Calculated properties

LAK on r2SCAN geometries predicts that an In atom (bonded to 5 O and 1 H; to 6 O without the defect; 1.93 Å from the defect) at an O vacancy holding one H (charge -1; as H on metal; the missing O was bonded to 1 In, 1 Ga and 1 Zn; nearest metals Zn at 1.6 Å, In at 2.0 Å, Ga at 2.5 Å, Zn at 3.1 Å and Zn at 3.5 Å) in melt-quenched amorphous InGaZnO4 (quench rate 270 K/ps) (remark: such values missed their lab check, which had only other elements; a learned potential made the glass; it may ionize in a larger cell; metals trap two of the electrons, and in HSE06 such forms are almost never as stable as charge +1; includes a lasting rearrangement of the glass) has a quadrupole coupling C_Q of ¹¹⁵In of 189 MHz.
PBE0-D3(BJ)/SMD//B3LYP-D4 with no outer waters gives the aqueous conversion of [Cd(HO2)(H2O)5]⁺ (octahedral, singlet, ligand bound by 1 O, protonated at O) to [Cd(H2O2)(OH)(H2O)4]⁺ (octahedral, singlet, ligand bound by 1 OH, protonated at O and coordinated O) (balanced by liquid water; ligand, in any protonation state: peroxide) (remark: not checked against measurements; a structure keeps a stray imaginary mode) a standard Gibbs energy change at 25 °C of -4.3 kJ/mol.
LAK on r2SCAN geometries predicts that a Ga atom (bonded to 4 O; 2.61 Å from the defect) at interstitial H (charge +1; as a hydroxyl; nearest metals In at 2.6 Å, Ga at 2.6 Å, In at 2.7 Å, Ga at 2.8 Å and In at 2.8 Å) in amorphous indium gallium zinc oxide with an atomic ratio of In:Ga:Zn = 2:1:1 (remark: such values missed their lab check; a learned potential made the glass; the sign means little, as η is near 1) has a quadrupole coupling C_Q of ⁷¹Ga of -19.6 MHz.
r²SCAN gives an O atom (bonded to 1 In, 1 Ga and 2 Zn; 3.41 Å from the defect) at interstitial H (charge -1; as a hydroxyl; nearest metals Zn at 2.4 Å, Zn at 2.4 Å, Zn at 2.6 Å, Ga at 2.7 Å and Ga at 2.8 Å) in amorphous indium gallium zinc oxide with an atomic ratio of In:Ga:Zn = 1:3:6 (remark: such values missed their lab check; a learned potential made the glass; metals trap two of the electrons, and in HSE06 such forms are almost never as stable as charge +1; includes a lasting rearrangement of the glass) a quadrupole coupling C_Q of ¹⁷O of -3.20 MHz and a field-gradient asymmetry η of 0.61.
transition-state theory on rev-vdW-DF2//r2SCAN+rVV10 predicts that the reaction C5H7O2* + H* → Hacac at a full inhibitor layer of acetylacetone (enol) (bound by Hacac + OH* → C5H7O2* + H2O; 2.0 per nm²) on amorphous TiO2 with 4.1 OH per nm² (1.46 nm² cell) (remark: r2SCAN+rVV10 missed its lab check on layers' densities and losses; a higher saddle may lie on the way; one patch of a glass that a learned potential made; the loss may only thin the layer) has a log10 of the net rate per site in s⁻¹, ignoring competing reactions (150 °C) of 1.6, a log10 of the net rate per site in s⁻¹, ignoring competing reactions (250 °C) of 4.8, a log10 of the net rate per site in s⁻¹, ignoring competing reactions (350 °C) of 7.0 and a log10 of the net rate per site in s⁻¹, ignoring competing reactions (450 °C) of 8.5.
HSE06 predicts that a substitutional Mg dopant in C (Fd-3m, cubic) (charge -1, spin 1/2, about C3v symmetry, nucleus: C with 4 C at 1.52 to 1.55 Å, 2.29 Å from the atom with the most spin, mean of 3 alike) has an isotropic ¹³C hyperfine coupling a of 34.8 MHz, an axial ¹³C hyperfine coupling b (A∥ = a + 2b) of 5.66 MHz, a net spin on the atom (in its Voronoi cell) of 0.043 electrons, a net s spin on the atom (in its PAW sphere) of 0.005 electrons and a net p spin on the atom (in its PAW sphere) of 0.027 electrons.
RPBE + transition-state theory with r2SCAN vibrations gives the Al vacancy on Ca-terminated C15 Al2Ca(311) (ideal cut, lowest-energy termination) (remark: the same calculation in r2SCAN missed its lab check on pure metals' adatoms; a lower path may exist; this ideal face wouldn't be stable in equilibrium) a log10 of the defect's own diffusion coefficient in cm²/s at 300 °C (across [0-11]) of -14.2, a log10 of the surface mass-transport diffusivity δD in cm³/s at 100 °C (across [0-11], stoichiometric crystal) of -32.0, a log10 of the surface mass-transport diffusivity δD in cm³/s at 300 °C (across [0-11], stoichiometric crystal) of -23.7 and a log10 of the surface mass-transport diffusivity δD in cm³/s at 400 °C (across [0-11], stoichiometric crystal) of -21.5.
PBE0-D3(BJ)//ωB97X-D3(BJ) gives the gas-phase dissociation GeCl2(NH2) → GeCl(NH2) + Cl (remark: not checked against measurements) a bond dissociation energy at 0 K of 2.05 eV.
scalar-relativistic ωB97M-V gives the technetium–lead neutral-atom pair in isolation (lowest electronic state found, spin-unrestricted) (remark: unlike r2SCAN's) a net number of unpaired spins (1.6 Å apart) of 1.
r2SCAN+rVV10 gives single Pd atom on suspended 1H-MoS2 monolayer with a 21.8° 5-7 tilt grain boundary having S-S bonds (at the transition state for passing through) a distance from the sheet's mid-plane of 0.58 Å, a Bader charge of Pd of 0.10 e, a Hirshfeld moment of Pd of 0.10 μB, a net spin moment of 2 μB, a shortest Pd-S distance of 2.25 Å and a shortest Pd-Mo distance of 2.63 Å.
LAK on r2SCAN geometries predicts that an O atom (bonded to 2 In and 1 Ga; 2.88 Å from the defect) at an O vacancy holding one H (charge -1; as H on metal; the missing O was bonded to 2 In, 1 Ga and 1 Zn; nearest metals In at 2.1 Å, Zn at 2.1 Å, Ga at 2.1 Å, In at 2.2 Å and Zn at 3.3 Å) in amorphous indium gallium zinc oxide with an atomic ratio of In:Ga:Zn = 2:1:3 (remark: such values missed their lab check; a learned potential made the glass; metals trap two of the electrons, and in HSE06 such forms are almost never as stable as charge +1; includes a lasting rearrangement of the glass) has a quadrupole coupling C_Q of ¹⁷O of -5.12 MHz.
PBEsol (partly with r2SCAN force constants) + T-matrix gives W at an interstitial site in ZB AsGa (neutral) (remark: not checked against measurements; from a small supercell, whose images affect the defect strongly; the force constants are rough) a resonant phonon-scattering frequency of 1.5 THz.
r2SCAN+rVV10//rev-vdW-DF2 predicts that cyclo[CH(O)CH2CH2CHCHCH2CH2CH]_ads → cyclo[C(O)CH2CH2CHCHCH2CH2CH]_ads + H_ads at the copper (111) surface (remark: the same calculation in rev-vdW-DF2 missed its lab check) has an activation barrier from the adsorbed reactant of 0.58 eV.
ωB97M-V/SMD//B3LYP-D4 gives the aqueous cleavage of the Si-O bond of Si(OH)3-OAl(OH)3⁻ (a cluster model of a silicate of Al) by HF with H3O⁺ (3 further explicit waters, etchant at 1 mol/L, its parts already together, associative path) (remark: this method missed its lab check; includes the metal's uptake of water; the metal may hold too few waters; forms with a further bridge, which can be much lower, were left out) a Gibbs energy of the reactant complex relative to the separated reactants (25 °C) of -42.3 kJ/mol, a Gibbs energy of the first transition state relative to the separated reactants (Si-F forms, 25 °C) of 7.2 kJ/mol, a Gibbs energy of the first intermediate relative to the separated reactants (adduct, 25 °C) of -2.4 kJ/mol, a Gibbs energy of the second intermediate relative to the separated reactants (adduct, 25 °C) of -23.7 kJ/mol, a Gibbs energy of the third transition state relative to the separated reactants (H transfer, 25 °C) of -0.3 kJ/mol and a Gibbs energy of the third intermediate relative to the separated reactants (adduct, 25 °C) of -6.4 kJ/mol.
HSE06 predicts that an O vacancy near the interface of amorphous Al2O3 on β-Ga2O3(-201) (5.4 Å into the amorphous Al2O3 from interface 2, at a site bonded to 3 Al) (remark: one site in one model) has a net spin moment (charge state +2) of 0.00 μB and a shortest distance across the vacancy, Al-Al (charge state +2) of 3.30 Å.
r2SCAN on HSE06 geometries gives a defect pair of a substitutional B dopant and a substitutional Al dopant in diamond cubic Si (Fd-3m, cubic) (charge -1, spin 1/2, about C3v symmetry, nucleus: Si with 3 Si at 2.34 to 2.37 Å and 1 Al at 2.46 Å, 3.99 Å from the atom with the most spin, mean of 3 alike) (remark: probably depends on the cell's size; the isotropic part lacks core polarization) an isotropic ²⁹Si hyperfine coupling a of -4.61 MHz and an axial ²⁹Si hyperfine coupling b (A∥ = a + 2b) of -2.13 MHz.